DFT results

Formula & Symmetry & Theory & Formation energy from the elements [eV atom⁻¹] \\
\hline
Tb4GaS3 & Pm-3m, #221 & r2SCAN & -1.9 \\